| Crystal | Space group | Case | Functional | Result |
|---|---|---|---|---|
| ZnO | - | silver–fluorine defect pair (Ag_Zn–F_O) | DFT-r2SCAN | binding energy Eb (> 0 is attractive) for Ag_Zn^0 + F_O^+ -> (Ag_Zn–F_O)^+ 0.49 eV; binding energy Eb (> 0 is attractive) for Ag_Zn^- + F_O^+ -> (Ag_Zn–F_O)^0 0.88 eV |
| monoclinic Co2PdTa4S12 | C2/m | - | DFT-HSE06 | computed band gap of the monolayer 0.54 eV |